Simulation summary

Migration of the $\mathrm{Bi_{Si}}$–$\mathrm{V_{Si}}$ pair in SiC in P6$_3$mc, hexagonal (4H, singly positive, unpaired electrons: 2) was studied in r2SCAN meta-GGA, where its migration barrier (within the (0 0 1) plane) equals 6.50 eV and its upper bound on the migration barrier (in all three dimensions) equals 7.23 eV. Se migration by the interstitial mechanism in 3R-MoSe2 in R3m (path: the easiest) was studied in r²SCAN+rVV10 on a learned potential's paths, where its migration barrier equals 0.29 eV. Migration of the $\mathrm{N_{As}}$–$\mathrm{V_{As}}$ pair in BAs in F$\bar{4}$3m, cubic (zinc-blende, singly negative) was studied in HSE06 hybrid DFT (remark: In r2SCAN the search met a form with two or more host atoms on other elements' sites, 4.0 eV under the path's top; The lowest form's or the saddle's largest moves, in the smaller cell and then in HSE06, add up to over 0.8 Å, so HSE06's value is less sure; At the highest saddle the closed shell isn't the lowest electronic state; If the spin changes on the way, to 2 unpaired electrons, the barrier in r2SCAN could be as low as 6.27 eV), where its migration barrier (in all three dimensions) equals 6.68 eV. Within r2SCAN meta-GGA, interstitial Ru diffusion in Al$_2$O$_3$ in R$\bar{3}$c, rhombohedral (corundum, doubly positive) (remark: only the highest hops were relaxed with spin polarisation; At the saddle of hop 2, ⟨S²⟩ is above 1, so a quintet or higher spin is mixed in too) is found to have a migration barrier (at least along [0 0 1]) of 4.34 eV. Within r2SCAN meta-GGA, N migration by the vacancy mechanism in Y3Al5O12 in Ia-3d (garnet, on O's site, paired with a vacancy of O, charge -1) (remark: only the highest hops were relaxed with spin polarisation) is found to have a migration barrier (at least along [1 -1 -1]) of 3.19 eV. C migration by the interstitial mechanism in SiO2 in P3221 (α-quartz, charge 0) was studied in HSE06 hybrid DFT (remark: The r2SCAN search in 72 sites also met a path whose top is at only about 2.5 eV; The elastic band that sets HSE06's barrier passes through a structure 1.8 eV below both its ends), where its migration barrier (in all three dimensions) equals 3.41 eV. Within r2SCAN meta-GGA, interstitial N diffusion in ZrO$_2$ in P2$_1$/c, monoclinic (monoclinic, triply negative) (remark: The forms with the most distant displaced atom had only the larger supercell's lighter search, so a lower path is likelier than usual) is found to have a migration barrier (along [0 0 1]) of 1.18 eV, a upper bound on the migration barrier (within the (1 0 0) plane) of 1.53 eV and a upper bound on the migration barrier (in all three dimensions) of 2.67 eV.